DFT results

Calculations on γ-MoC [P-6m2] (at 10 GPa) with PBE yield a mean density of states in a window of roughly ±0.2 eV centred on E$_F$ of 0.207 states/eV per atom and a mean magnitude of the group velocity on the Fermi surface of 5.718 10⁵ m/s.